Computed values

Q: What does r2SCAN give for RuPtO4 [Cmmm] (4 GPa)?
A: The longest distance from Ru to its first shell of neighbours is 1.972 Å and the change in volume is -1.440 %.

Task: estimate the r2SCAN result for TiRu2RhAl2 [Cmmm] (under uniaxial strain of -1.2% in the [010] direction).
Answer: longest distance from Ru to its first shell of neighbours 2.632 Å and mean transverse strain 0.355 %

Q: What does r2SCAN give for Sr2Ru2NiIrAs4 [C222] (-2.4% equibiaxial strain in (010))?
A: The longest distance from Ru to its first shell of neighbours is 2.403 Å and the strain normal to the (010) plane is 3.121 %.

Task: estimate the r2SCAN result for Ti2RuSi2 [Immm].
Answer: longest distance from Ru to its first shell of neighbours 2.343 Å

Q: What does r2SCAN give for YRuCu [Imma] (-2% equibiaxial strain in (001))?
A: The longest distance from Ru to its first shell of neighbours is 2.667 Å and the strain normal to the (001) plane is 2.459 %.

Task: estimate the HSE06 result for RuGa2 [Fddd] (3 GPa).
Answer: longest distance from Ru to its first shell of neighbours 2.723 Å and change in volume -1.584 %

Task: estimate the r2SCAN result for RuIr5 [Cmmm] (+3% equibiaxial strain in (001)).
Answer: longest distance from Ru to its first shell of neighbours 2.768 Å and strain normal to the (001) plane -2.279 %

Task: estimate the HSE06 result for Sc2FeRuIn2 [Amm2] (under uniaxial strain of +1.2% in the [100] direction).
Answer: longest distance from Ru to its first shell of neighbours 2.822 Å and mean transverse strain -0.365 %

Q: What does PBEsol give for RuN2 [Pnnm] (6 GPa)?
A: The longest distance from Ru to its first shell of neighbours is 2.070 Å and the change in volume is -1.751 %.

Task: estimate the r2SCAN result for Sr2Ni2Ru2Si3Ge [C2] (-1.5% equibiaxial strain in (001)).
Answer: longest distance from Ru to its first shell of neighbours 2.411 Å and strain normal to the (001) plane 0.660 %

Q: What does r2SCAN give for VRu2 [Immm] (-0.8% equibiaxial strain in (100))?
A: The longest distance from Ru to its first shell of neighbours is 2.733 Å and the strain normal to the (100) plane is 0.840 %.

Q: What does r2SCAN give for NbRuIrCo [Pmmm]?
A: The longest distance from Ru to its first shell of neighbours is 2.704 Å.